First-principles data

amorphous In-Ga-Zn oxide (In:Ga:Zn = 1:1:4), Zn atom (bonded to 4 O; 2.80 Å from the defect) at interstitial H (charge -1; as a hydroxyl; nearest metals Ga at 2.4 Å, Ga at 2.6 Å, Ga at 2.6 Å, Zn at 2.7 Å and Zn at 2.8 Å) | LAK on r²SCAN geometries (remark: such values missed their lab check; a learned potential made the glass; it may ionize in a larger cell; metals trap two of the electrons, and in HSE06 such forms are almost never as stable as charge +1; includes a lasting rearrangement of the glass) | ⁶⁷Zn quadrupole coupling constant (C_Q): 24.1 MHz
monoclinic HfO2 in P21/c, S on O's site next to a vacancy of Hf, charge -1, spin 1/2, on the O site with 3 Hf at a mean 2.08 Å, about C1 symmetry, nucleus: S with 1 O at 1.61 Å and 2 Hf at 2.77 to 3.30 Å, part of the defect and with the most spin | HSE06 (remark: this charge is never the stable one; the isotropic part lacks core polarization) | ³³S principal hyperfine coupling constant of smallest magnitude: -33.4 MHz | ³³S A-tensor eigenvalue with the middle absolute value: -37.9 MHz | ³³S A-tensor eigenvalue with the largest absolute value: 182 MHz
the gas-phase dissociation CrO2(OiPr)2 → CrO2(OiPr) + OiPr | ωB97M-V//ωB97X-D3(BJ) (remark: not checked against measurements; the double hybrid and the other functionals disagree) | bond dissociation energy D_0: 2.91 eV
H/Si(110) (1 ML, on-top sites), ordered monolayer of the alkene C10H20 (Si-H* + R-CH=CH2 → Si-CH2CH2R*, R = octyl) | r²SCAN+rVV10 on rev-vdW-DF2 geometries (remark: not checked against measurements; a small difference, which magnifies errors) | energy change per molecule added on taking the packing density from 3.19 to 4.79 per nm² (negative if energy is released): -2.0 eV
the reaction MoO2Br2* → MoOBr2* + O* on Si-terminated Mo3Si(110) precovered with 7.4 Cl per nm², 1.35 nm² cell | r²SCAN+rVV10//rev-vdW-DF2 (remark: the same calculation in rev-vdW-DF2 missed its lab check on clean surfaces' barriers; the layer rearranges into a higher form than its reference, and a lower one may exist; the saddle has no imaginary mode on a rigid slab) | forward barrier Ea,fwd, referenced to the adsorbed reactant: 0.54 eV
amorphous Ta2O5 with a surface OH density of 4.7 nm⁻², C atom (in C8H26HfN4; bonded to 3 H and N; C-N 1.46 Å) of reacted Hf(NMe2)4 (turned into C8H26HfN4 (with H2 from the slab, on O)), adsorbed at an areal density of 0.79/nm² | r²SCAN+rVV10 (remark: one small patch, and a learned potential made the glass; the surface is metastable, as it has a lower form; other products may be lower) | smallest bonded C–H distance: 1.09 Å | C-H bond length (max): 1.10 Å | z − z(top heavy atom of the adsorbate-free surface): -1.2 Å
amorphous InGaO_x (In/Ga = 1/1), O atom (bonded to 2 In and 2 Ga; 3.71 Å from the defect) at an O vacancy holding one H (charge +1; as H on metal; the missing O was bonded to 3 In and 1 Ga; nearest metals Ga at 1.9 Å, In at 2.3 Å, In at 2.6 Å, In at 2.7 Å and Ga at 3.6 Å) | r2SCAN (remark: not checked against measurements; a learned potential made the glass; without the cell's charged background, about 0.2 eV higher per unit of positive charge; with the core hole its sign may differ) | initial-state contribution to the O 1s binding energy shift from the average over O atoms in the defect-free film: 0.69 eV | initial-state oxygen 1s core-electron binding energy minus that of the same atom without the defect: 0.13 eV
tetragonal TiSrO3, Mn replacing Ti (MnTi), charge state -2, total spin 5/2, approximate point group Ci (-1) | DD-PBE0 on HSE06 geometries (remark: some of the distortion may be the host's own) | spin population summed over all Mn atoms: 4.45 electrons | spin population summed over all O atoms: 0.29 electrons | spin population summed over all Sr atoms: 0.00 electrons | spin population summed over all Ti atoms: 0.26 electrons